With PW91, we obtain for orthorhombic Nb₂CN (Pmmn, No. 59) (+1% uniaxial strain along [001]) an electronic density of states near the Fermi level (within about 0.2 eV) of 0.419 states/eV per atom. Calculations on a sheet of FeSbSe4 with DFT (PBE) (remark: not the ground state) yield an electronic density of states near the Fermi level (within about 0.2 eV) of 0.701 states/eV per atom, a spin polarisation in the vicinity of the Fermi level of -35.95 %, an average in-plane Young's modulus of the sheet of 32.86 N/m and a maximum local spin moment of 1.748 μ_B. With DFT (r2SCAN), we obtain for TiAs (Fm-3m) an electronic density of states near the Fermi level (within about 0.2 eV) of 0.759 states/eV per atom, a Fermi-surface average of vF of 4.549 10⁵ m/s, a modulus of rigidity (Hill average) of 70.79 GPa, a VRH Young's modulus of 178.8 GPa, an energy relative to the P63/mmc phase of 100.9 meV/atom and a νH of 0.263. Calculations on tetragonal ordered Cd₀.₅Zn₀.₅Te (I4/mcm, No. 140) with DFT (PBEsol) yield an electronic density of states near the Fermi level (within about 0.2 eV) of 0.525 states/eV per atom.